| compound | symmetry | case | theory | work function [eV] |
|---|---|---|---|---|
| tetragonal MnNiCu2 | I-4m2, tetragonal | (100) surface, 5.4 Å thick film | r²SCAN | 4.43 |
| AlB2P2As | - | film, in (100) orientation,, around 9 Å in thickness, indices relative to the ordered structure's axes, outermost As exchanged for Sb | GGA-PBEsol | 4.77 |
| Sc3Ru2Co | - | film, in (110) orientation,, thickness ≈ 9 Å, indexed as {110} in the underlying cubic cell | BEEF-vdW | 4.13 |
| Ni2CuIn2 | - | film, in (11-20) orientation,, around 8 Å in thickness, indices relative to the ordered structure's axes, outermost In exchanged for Sn | HSE06 | 4.52 |
| PtNi3 | R-3m | (11-20) surface, 6.5 Å film | BEEF-vdW | 4.96 |
| tetragonal RuIr2NiAl4 | P4mm, tetragonal | (110) surface, 10.5 Å thick film | r2SCAN+rVV10 | 5.02 |
| monoclinic Fe2CoPt3 | P2/m, monoclinic | (110) surface, 9.2 Å thick film | HISS | 4.63 |
| Sc5GeS5 | - | film, in (100) orientation,, around 11 Å in thickness, indices relative to the ordered structure's axes, outermost Sc exchanged for Y | GGA-PBEsol | 3.37 |
| hexagonal Mg2Ni3P | P63/mmc, hexagonal | (10-10) surface, 4.2 Å thick film | BEEF-vdW | 4.18 |
| tetragonal Ta3Mo3C4 | P4mm, tetragonal | (110) surface, 8.8 Å thick film | GGA-PBEsol | 4.00 |
| rhombohedral Ca2Pd6Si | R-3m, rhombohedral | (0001) surface, 15.1 Å thick film | HSE06 | 4.37 |
| Au4ZnGe | Fddd | (010) surface, 4.5 Å film | vdW-DF2 | 5.19 |